Computed values

In3Bi3Se3S5 in P1; PBEsol; cell volume per atom: 27.7 Å^3/atom
intermetallic VFe2Pt6 in #69; PBEsol (remark: doubtful); cell volume per atom: 14.0 Å^3/atom
Hg4Mg8Te7SSe4 in P3m1; MACE-MPA-0 (machine-learned potential); cell volume per atom: 32.4 Å^3/atom
intermetallic PtAu in #65; r2SCAN+SOC; cell volume per atom: 16.4 Å^3/atom
Y3LuSc4In2N10 in C2; MACE-MPA-0 (machine-learned potential); cell volume per atom: 12.9 Å^3/atom
CsHO in #62; SevenNet-l3i5 (machine-learned potential); cell volume per atom: 20.8 Å^3/atom
InGa2Al2P5 in I-4m2; PET-OMAD-S (machine-learned potential); cell volume per atom: 21.2 Å^3/atom
Sc4AsTe2Se2 in C2/m; BEEF-vdW; cell volume per atom: 25.1 Å^3/atom